| crystal | symmetry | system | theory | remark | lattice thermal conductivity at 300 K (with only the defect's force-constant change) [W/(m K)] |
|---|---|---|---|---|---|
| 3C-SiC | F-43m | Mn on C's site, charge +2, 3 unpaired electrons, Mn relaxed off the site, like an interstitial beside a vacancy, no free-carrier scattering, 1e20 defects/cm³ | HSE06 (partly with r²SCAN force constants) + T-matrix and Boltzmann transport | the same calculation in r2SCAN missed its lab check on dopants that give free carriers; the defect's scattering is probably a little low; leaves out scattering by the defect's spin or reorientation; may not be converged in the phonon mesh; from a small supercell, whose images affect the defect strongly | 207 |